DFT results

crystal & symmetry & system & functional & shortest N–Sn interatomic distance [angstrom] & radial force constant of the shortest N–Sn pair [eV/Å²] & d(N–Sn) for the 2nd–3rd nearest Sn atoms [angstrom] & radial force constant k$_r$ between N and each of the 2nd to 3rd closest neighbouring Sn atoms [eV/Å²] & shortest N–O interatomic distance [angstrom] & radial force constant of the shortest N–O pair [eV/Å²] \\
\hline
rutile tin dioxide & P4$_2$/mnm, tetragonal & nitrogen atom occupying an oxygen lattice site, charge -1 & r²SCAN & 2.00 & 14.9 & 2.02 & 14.0 & 2.67 & 4.7 \\